monoclinic Nb2Mo2C3 in C2/m, No. 12, Te in dilute solid solution
functional: DFT-r2SCAN
enthalpy of solution of Te: 4.62 eV
heat of solution of tellurium at its solubility limit: 5.09 eV
relaxation volume of the Te solute: 7.9 Å3